Formula	Symmetry	System	Theory	Result
orthorhombic GeSe	-	Pt at the Ge position	r2SCAN+rVV10	Bader charge of the Pt atom (defect charge 0) -0.16 e; Bader charge of the Pt atom (defect charge -2) -0.32 e; Bader charge of the Pt atom (defect charge -3) -0.43 e
α-Al2O3	R-3c	Pt on Al's site	DFT (r2SCAN)	Bader charge of the Pt atom (defect charge -5) -1.59 e